Simulation summary

Crystal & Case & Functional & Remark & Result \\
\hline
gaseous ZnEt(OEt) & name: ethoxo(ethyl)zinc & G0W0@ωB97X-D3(BJ)//ωB97X-D3(BJ) & not checked against measurements & binding energy of occupied level 2 (counted from the highest, with levels of like energy grouped) 9.7 eV; binding energy of occupied level 3 (counted from the highest, with levels of like energy grouped) 10.5 eV; binding energy of occupied level 4 (counted from the highest, with levels of like energy grouped) 12.5 eV; binding energy of occupied level 5 (counted from the highest, with levels of like energy grouped) 12.9 eV; binding energy of occupied level 6 (counted from the highest, with levels of like energy grouped) 13.2 eV; binding energy of occupied level 7 (counted from the highest, with levels of like energy grouped) 13.9 eV \\
gaseous AlMe2(OSiH3) & name: dimethyl(siloxo)aluminium & G0W0@ωB97X-D3(BJ)//ωB97X-D3(BJ) & not checked against measurements & binding energy of occupied level 2 (counted from the highest, with levels of like energy grouped) 11.5 eV; binding energy of occupied level 3 (counted from the highest, with levels of like energy grouped) 12.2 eV; binding energy of occupied level 4 (counted from the highest, with levels of like energy grouped) 13.4 eV; binding energy of occupied level 5 (counted from the highest, with levels of like energy grouped) 13.5 eV; binding energy of occupied level 6 (counted from the highest, with levels of like energy grouped) 14.1 eV; binding energy of occupied level 7 (counted from the highest, with levels of like energy grouped) 14.1 eV \\
gaseous InCl3(OH2) & name: aquatrichloroindium & G0W0@ωB97X-D3(BJ)//ωB97X-D3(BJ) & not checked against measurements & binding energy of occupied level 2 (counted from the highest, with levels of like energy grouped) 11.8 eV; binding energy of occupied level 3 (counted from the highest, with levels of like energy grouped) 12.1 eV; binding energy of occupied level 4 (counted from the highest, with levels of like energy grouped) 12.8 eV; binding energy of occupied level 5 (counted from the highest, with levels of like energy grouped) 14.2 eV; binding energy of occupied level 6 (counted from the highest, with levels of like energy grouped) 15.7 eV; binding energy of occupied level 7 (counted from the highest, with levels of like energy grouped) 17.7 eV \\
gaseous SnF4(thf) & name: tetrafluoro(tetrahydrofuran)tin & G0W0@ωB97X-D3(BJ)//ωB97X-D3(BJ) & not checked against measurements & binding energy of occupied level 2 (counted from the highest, with levels of like energy grouped) 13.4 eV; binding energy of occupied level 3 (counted from the highest, with levels of like energy grouped) 13.7 eV; binding energy of occupied level 4 (counted from the highest, with levels of like energy grouped) 13.9 eV; binding energy of occupied level 5 (counted from the highest, with levels of like energy grouped) 13.9 eV; binding energy of occupied level 6 (counted from the highest, with levels of like energy grouped) 14.3 eV; binding energy of occupied level 7 (counted from the highest, with levels of like energy grouped) 14.7 eV \\
gaseous AlCl3(py) & name: trichloro(pyridine)aluminium & G0W0@ωB97X-D3(BJ)//ωB97X-D3(BJ) & not checked against measurements & binding energy of occupied level 2 (counted from the highest, with levels of like energy grouped) 11.2 eV; binding energy of occupied level 3 (counted from the highest, with levels of like energy grouped) 11.2 eV; binding energy of occupied level 4 (counted from the highest, with levels of like energy grouped) 11.5 eV; binding energy of occupied level 5 (counted from the highest, with levels of like energy grouped) 12.1 eV; binding energy of occupied level 6 (counted from the highest, with levels of like energy grouped) 12.8 eV; binding energy of occupied level 7 (counted from the highest, with levels of like energy grouped) 12.8 eV \\
gaseous In(acac)3 & name: tris(acetylacetonato)indium & G0W0@ωB97X-D3(BJ)//ωB97X-D3(BJ) & not checked against measurements & binding energy of occupied level 2 (counted from the highest, with levels of like energy grouped) 9.4 eV; binding energy of occupied level 3 (counted from the highest, with levels of like energy grouped) 9.8 eV; binding energy of occupied level 4 (counted from the highest, with levels of like energy grouped) 10.7 eV; binding energy of occupied level 5 (counted from the highest, with levels of like energy grouped) 11.3 eV; binding energy of occupied level 6 (counted from the highest, with levels of like energy grouped) 12.1 eV; binding energy of occupied level 7 (counted from the highest, with levels of like energy grouped) 12.7 eV \\
gaseous InH3(AsH3) & name: (arsine)trihydridoindium & G0W0@ωB97X-D3(BJ)//ωB97X-D3(BJ) & not checked against measurements & binding energy of occupied level 2 (counted from the highest, with levels of like energy grouped) 10.9 eV; binding energy of occupied level 3 (counted from the highest, with levels of like energy grouped) 14.3 eV; binding energy of occupied level 4 (counted from the highest, with levels of like energy grouped) 14.4 eV; binding energy of occupied level 5 (counted from the highest, with levels of like energy grouped) 21.9 eV; binding energy of occupied level 6 (counted from the highest, with levels of like energy grouped) 23.7 eV \\
gaseous InCl2(dmae) & name: dichloro(2-dimethylaminoethoxo)indium & G0W0@ωB97X-D3(BJ)//ωB97X-D3(BJ) & not checked against measurements & binding energy of occupied level 2 (counted from the highest, with levels of like energy grouped) 10.3 eV; binding energy of occupied level 3 (counted from the highest, with levels of like energy grouped) 11.0 eV; binding energy of occupied level 4 (counted from the highest, with levels of like energy grouped) 11.1 eV; binding energy of occupied level 5 (counted from the highest, with levels of like energy grouped) 11.4 eV; binding energy of occupied level 6 (counted from the highest, with levels of like energy grouped) 11.7 eV; binding energy of occupied level 7 (counted from the highest, with levels of like energy grouped) 12.1 eV \\
gaseous TeO2Cl2 & name: dichlorodioxotellurium & G0W0@ωB97X-D3(BJ)//ωB97X-D3(BJ) & not checked against measurements & binding energy of occupied level 2 (counted from the highest, with levels of like energy grouped) 12.4 eV; binding energy of occupied level 3 (counted from the highest, with levels of like energy grouped) 13.2 eV; binding energy of occupied level 4 (counted from the highest, with levels of like energy grouped) 13.3 eV; binding energy of occupied level 5 (counted from the highest, with levels of like energy grouped) 13.7 eV; binding energy of occupied level 6 (counted from the highest, with levels of like energy grouped) 15.0 eV; binding energy of occupied level 7 (counted from the highest, with levels of like energy grouped) 15.6 eV \\
gaseous GaMe2(SiH3) & name: dimethyl(silyl)gallium & G0W0@ωB97X-D3(BJ)//ωB97X-D3(BJ) & not checked against measurements & binding energy of occupied level 2 (counted from the highest, with levels of like energy grouped) 10.0 eV; binding energy of occupied level 3 (counted from the highest, with levels of like energy grouped) 12.3 eV; binding energy of occupied level 4 (counted from the highest, with levels of like energy grouped) 13.8 eV; binding energy of occupied level 5 (counted from the highest, with levels of like energy grouped) 13.9 eV; binding energy of occupied level 6 (counted from the highest, with levels of like energy grouped) 17.6 eV; binding energy of occupied level 7 (counted from the highest, with levels of like energy grouped) 21.9 eV \\
gaseous AlHBr2 & name: dibromohydridoaluminium & G0W0@ωB97X-D3(BJ)//ωB97X-D3(BJ) & not checked against measurements & binding energy of occupied level 2 (counted from the highest, with levels of like energy grouped) 11.3 eV; binding energy of occupied level 3 (counted from the highest, with levels of like energy grouped) 11.8 eV; binding energy of occupied level 4 (counted from the highest, with levels of like energy grouped) 12.7 eV; binding energy of occupied level 5 (counted from the highest, with levels of like energy grouped) 12.7 eV; binding energy of occupied level 6 (counted from the highest, with levels of like energy grouped) 15.2 eV; binding energy of occupied level 7 (counted from the highest, with levels of like energy grouped) 24.3 eV \\
gaseous SnH2(C2H4) & name: (ethylene)dihydridotin & G0W0@ωB97X-D3(BJ)//ωB97X-D3(BJ) & not checked against measurements & binding energy of occupied level 2 (counted from the highest, with levels of like energy grouped) 10.4 eV; binding energy of occupied level 3 (counted from the highest, with levels of like energy grouped) 11.3 eV; binding energy of occupied level 4 (counted from the highest, with levels of like energy grouped) 13.9 eV; binding energy of occupied level 5 (counted from the highest, with levels of like energy grouped) 15.3 eV; binding energy of occupied level 6 (counted from the highest, with levels of like energy grouped) 15.6 eV; binding energy of occupied level 7 (counted from the highest, with levels of like energy grouped) 17.1 eV \\
gaseous ZnCl(OAc) & name: (acetato)chlorozinc & G0W0@ωB97X-D3(BJ)//ωB97X-D3(BJ) & not checked against measurements & binding energy of occupied level 2 (counted from the highest, with levels of like energy grouped) 11.5 eV; binding energy of occupied level 3 (counted from the highest, with levels of like energy grouped) 11.8 eV; binding energy of occupied level 4 (counted from the highest, with levels of like energy grouped) 11.9 eV; binding energy of occupied level 5 (counted from the highest, with levels of like energy grouped) 12.3 eV; binding energy of occupied level 6 (counted from the highest, with levels of like energy grouped) 13.4 eV; binding energy of occupied level 7 (counted from the highest, with levels of like energy grouped) 14.4 eV \\
gaseous In(OH)3 & name: trihydroxoindium & G0W0@ωB97X-D3(BJ)//ωB97X-D3(BJ) & not checked against measurements & binding energy of occupied level 2 (counted from the highest, with levels of like energy grouped) 11.8 eV; binding energy of occupied level 3 (counted from the highest, with levels of like energy grouped) 12.1 eV; binding energy of occupied level 4 (counted from the highest, with levels of like energy grouped) 13.2 eV; binding energy of occupied level 5 (counted from the highest, with levels of like energy grouped) 15.9 eV; binding energy of occupied level 6 (counted from the highest, with levels of like energy grouped) 16.8 eV; binding energy of occupied level 7 (counted from the highest, with levels of like energy grouped) 25.1 eV \\
gaseous AlMe2(CH2tBu) & name: dimethyl(neopentyl)aluminium & G0W0@ωB97X-D3(BJ)//ωB97X-D3(BJ) & not checked against measurements & binding energy of occupied level 2 (counted from the highest, with levels of like energy grouped) 10.0 eV; binding energy of occupied level 3 (counted from the highest, with levels of like energy grouped) 11.4 eV; binding energy of occupied level 4 (counted from the highest, with levels of like energy grouped) 11.9 eV; binding energy of occupied level 5 (counted from the highest, with levels of like energy grouped) 12.8 eV; binding energy of occupied level 6 (counted from the highest, with levels of like energy grouped) 12.9 eV; binding energy of occupied level 7 (counted from the highest, with levels of like energy grouped) 13.6 eV \\
gaseous ZnEt2(NMe3) & name: diethyl(trimethylamine)zinc & G0W0@ωB97X-D3(BJ)//ωB97X-D3(BJ) & not checked against measurements & binding energy of occupied level 2 (counted from the highest, with levels of like energy grouped) 8.8 eV; binding energy of occupied level 3 (counted from the highest, with levels of like energy grouped) 10.8 eV; binding energy of occupied level 4 (counted from the highest, with levels of like energy grouped) 11.5 eV; binding energy of occupied level 5 (counted from the highest, with levels of like energy grouped) 11.7 eV; binding energy of occupied level 6 (counted from the highest, with levels of like energy grouped) 11.9 eV; binding energy of occupied level 7 (counted from the highest, with levels of like energy grouped) 12.0 eV \\
gaseous Sn(SiCl3)Cl3 & name: trichloro(trichlorosilyl)tin & G0W0@ωB97X-D3(BJ)//ωB97X-D3(BJ) & not checked against measurements & binding energy of occupied level 2 (counted from the highest, with levels of like energy grouped) 12.0 eV; binding energy of occupied level 3 (counted from the highest, with levels of like energy grouped) 12.4 eV; binding energy of occupied level 4 (counted from the highest, with levels of like energy grouped) 12.5 eV; binding energy of occupied level 5 (counted from the highest, with levels of like energy grouped) 12.9 eV; binding energy of occupied level 6 (counted from the highest, with levels of like energy grouped) 12.9 eV; binding energy of occupied level 7 (counted from the highest, with levels of like energy grouped) 13.5 eV \\
gaseous InH(NH2)2 & name: diamidohydridoindium & G0W0@ωB97X-D3(BJ)//ωB97X-D3(BJ) & not checked against measurements & binding energy of occupied level 2 (counted from the highest, with levels of like energy grouped) 9.7 eV; binding energy of occupied level 3 (counted from the highest, with levels of like energy grouped) 11.3 eV; binding energy of occupied level 4 (counted from the highest, with levels of like energy grouped) 12.0 eV; binding energy of occupied level 5 (counted from the highest, with levels of like energy grouped) 14.8 eV; binding energy of occupied level 6 (counted from the highest, with levels of like energy grouped) 15.9 eV; binding energy of occupied level 7 (counted from the highest, with levels of like energy grouped) 23.8 eV \\
gaseous GaMe2(NHtBu) & name: (tert-butylamido)dimethylgallium & G0W0@ωB97X-D3(BJ)//ωB97X-D3(BJ) & not checked against measurements & binding energy of occupied level 2 (counted from the highest, with levels of like energy grouped) 9.8 eV; binding energy of occupied level 3 (counted from the highest, with levels of like energy grouped) 10.7 eV; binding energy of occupied level 4 (counted from the highest, with levels of like energy grouped) 11.9 eV; binding energy of occupied level 5 (counted from the highest, with levels of like energy grouped) 13.0 eV; binding energy of occupied level 6 (counted from the highest, with levels of like energy grouped) 13.0 eV; binding energy of occupied level 7 (counted from the highest, with levels of like energy grouped) 13.3 eV \\
gaseous InBr3(NHMe2) & name: tribromo(dimethylamine)indium & G0W0@ωB97X-D3(BJ)//ωB97X-D3(BJ) & not checked against measurements & binding energy of occupied level 2 (counted from the highest, with levels of like energy grouped) 10.4 eV; binding energy of occupied level 3 (counted from the highest, with levels of like energy grouped) 10.6 eV; binding energy of occupied level 4 (counted from the highest, with levels of like energy grouped) 11.6 eV; binding energy of occupied level 5 (counted from the highest, with levels of like energy grouped) 11.9 eV; binding energy of occupied level 6 (counted from the highest, with levels of like energy grouped) 14.3 eV; binding energy of occupied level 7 (counted from the highest, with levels of like energy grouped) 14.6 eV \\
gaseous SnH(OMe)3 & name: hydridotrimethoxotin & G0W0@ωB97X-D3(BJ)//ωB97X-D3(BJ) & not checked against measurements & binding energy of occupied level 2 (counted from the highest, with levels of like energy grouped) 11.1 eV; binding energy of occupied level 3 (counted from the highest, with levels of like energy grouped) 12.0 eV; binding energy of occupied level 4 (counted from the highest, with levels of like energy grouped) 13.6 eV; binding energy of occupied level 5 (counted from the highest, with levels of like energy grouped) 14.8 eV; binding energy of occupied level 6 (counted from the highest, with levels of like energy grouped) 15.2 eV; binding energy of occupied level 7 (counted from the highest, with levels of like energy grouped) 15.8 eV \\